Simulation summary

At the r2SCAN meta-GGA level, Pr2Ta2O7Cl2 in C2/m (at 600 K) shows a cubic force at classical thermal amplitudes (% of harmonic) of 19, a four-phonon share of heat-carrying phonon scattering in per cent of 10 and a percentage of κ_lat carried by phonon coherences of 15.
At the r2SCAN meta-GGA level, Ba1 O6 Pd1 Te1 in P312 (temp. 300 K) shows a cubic force at classical thermal amplitudes (% of harmonic) of 14, a four-phonon share of heat-carrying phonon scattering in per cent of 6 and a percentage of κ_lat carried by phonon coherences of 2.
At the r²SCAN+rVV10 level, Br6 Na2 Te1 in R-3 (temp. 300 K) shows a cubic force at classical thermal amplitudes (% of harmonic) of 24, a four-phonon share of heat-carrying phonon scattering in per cent of 18 and a percentage of κ_lat carried by phonon coherences of 17.
According to r2SCAN meta-GGA, Fe2 S3 Se1 in Pm (temp. 600 K) has a cubic force at classical thermal amplitudes (% of harmonic) of 14, a four-phonon share of heat-carrying phonon scattering in per cent of 9 and a percentage of κ_lat carried by phonon coherences of 1.
At the r2SCAN meta-GGA level, Ce3 Cu1 Ge1 S7 in P63 (temp. 300 K) shows a cubic force at classical thermal amplitudes (% of harmonic) of 18, a four-phonon share of heat-carrying phonon scattering in per cent of 5 and a percentage of κ_lat carried by phonon coherences of 7.
At the r2SCAN meta-GGA level, Ga4 Mn1 S8 Zn1 in C2 (temp. 600 K) shows a cubic force at classical thermal amplitudes (% of harmonic) of 26, a four-phonon share of heat-carrying phonon scattering in per cent of 17 and a percentage of κ_lat carried by phonon coherences of 4.
At the r²SCAN+U level, C2 Ca1 O6 V1 in R-3 (temp. 600 K) shows a cubic force at classical thermal amplitudes (% of harmonic) of 18, a four-phonon share of heat-carrying phonon scattering in per cent of 23 and a percentage of κ_lat carried by phonon coherences of 16.
At the r2SCAN meta-GGA level, Bi1 Ga1 O6 Ru1 in P42nm (temp. 600 K) shows a cubic force at classical thermal amplitudes (% of harmonic) of 19, a four-phonon share of heat-carrying phonon scattering in per cent of 8 and a percentage of κ_lat carried by phonon coherences of 11.
At the r2SCAN meta-GGA level, LiTaO3 in P-1 (at 300 K) shows a cubic force at classical thermal amplitudes (% of harmonic) of 14, a four-phonon share of heat-carrying phonon scattering in per cent of 7 and a percentage of κ_lat carried by phonon coherences of 6.
At the r²SCAN+U+rVV10 level, Cl6 K1 Mg1 Mn1 in C2/c (temp. 300 K) shows a cubic force at classical thermal amplitudes (% of harmonic) of 23, a four-phonon share of heat-carrying phonon scattering in per cent of 15 and a percentage of κ_lat carried by phonon coherences of 36.
At the r²SCAN+rVV10 level, A7 P in R-3m (at 600 K) shows a cubic force at classical thermal amplitudes (% of harmonic) of 22, a four-phonon share of heat-carrying phonon scattering in per cent of 13 and a percentage of κ_lat carried by phonon coherences of 1.
According to r²SCAN+rVV10, Ba3 S5 Ti1 in I4/mcm (temp. 300 K) has a cubic force at classical thermal amplitudes (% of harmonic) of 18, a four-phonon share of heat-carrying phonon scattering in per cent of 18 and a percentage of κ_lat carried by phonon coherences of 27.
According to r²SCAN+U, TiTaV2O6 in P1 (at 300 K) has a cubic force at classical thermal amplitudes (% of harmonic) of 18, a four-phonon share of heat-carrying phonon scattering in per cent of 3 and a percentage of κ_lat carried by phonon coherences of 2.